Calculated properties

formula	space group	theory	result
scheelite-type W<sub>2</sub>BiNaO<sub>8</sub>	I-4, tetragonal	r²SCAN	m<sub>h</sub>* (ab plane) 1.2 m₀
La<sub>3</sub>PbO<sub>6</sub>	R-3, rhombohedral	r²SCAN	m<sub>h</sub>* (ab plane) 7.6 m₀; hole effective mass along c 8.9 m₀
Ag2TiO3	C2/c	r²SCAN	effective mass of holes at 4° to the c-axis 2.2 m₀; hole mass 4° off the bc-plane normal 7.3 m₀; m*<sub>h</sub>,b 7.7 m₀
KCs<sub>3</sub>Sb<sub>2</sub>O<sub>5</sub>	Cm, monoclinic	r²SCAN+rVV10	hole effective mass at 20 degrees from the crystallographic a direction 1.3 m₀; m*<sub>h</sub>,b 3.3 m₀; hole effective mass m<sub>h</sub>* at 20° from the (001) normal 3.4 m₀